Simulation summary

- Rb₂As₂Se₃S [P1]: r²SCAN with spin–orbit coupling band gap E_g including spin-orbit coupling (r2SCAN) 1.69 eV
- LiScOSe [I4̄m2]: r²SCAN with spin–orbit coupling band gap E_g including spin-orbit coupling (r2SCAN) 1.31 eV
- NaBaRhH₆ (sodium barium rhodium hydride) [F4̄3m]: r²SCAN with spin–orbit coupling band gap E_g including spin-orbit coupling (r2SCAN) 3.26 eV
- KHfON [Pca21]: r²SCAN with spin–orbit coupling band gap E_g including spin-orbit coupling (r2SCAN) 3.56 eV
- Ba4HfAs4 [P42/nmc]: r²SCAN with spin–orbit coupling band gap E_g including spin-orbit coupling (r2SCAN) 0.99 eV
- SrTe₂ (strontium telluride) [C2/c]: r²SCAN with spin–orbit coupling band gap E_g including spin-orbit coupling (r2SCAN) 0.31 eV
- C₁₁H₁₇NO₃S [P1̄]: r²SCAN with spin–orbit coupling band gap E_g including spin-orbit coupling (r2SCAN) 4.21 eV
- La₇Ta₃W₄O₃₀ (lanthanum tantalum tungsten oxide) [P1̄]: r²SCAN with spin–orbit coupling band gap E_g including spin-orbit coupling (r2SCAN) 3.78 eV
- Pb₄Zr₂Sb₂O₁₃ [Imm2]: r²SCAN with spin–orbit coupling band gap E_g including spin-orbit coupling (r2SCAN) 1.81 eV
- Cs2SiSe3 [C2/m]: r²SCAN with spin–orbit coupling band gap E_g including spin-orbit coupling (r2SCAN) 2.62 eV
- RuSiON₅H₁₂F₇ [Pc]: r²SCAN with spin–orbit coupling band gap E_g including spin-orbit coupling (r2SCAN) 3.19 eV
- Mg₆CdZnO₈ (magnesium cadmium zinc oxide) [P4/mmm]: r²SCAN with spin–orbit coupling band gap E_g including spin-orbit coupling (r2SCAN) 2.07 eV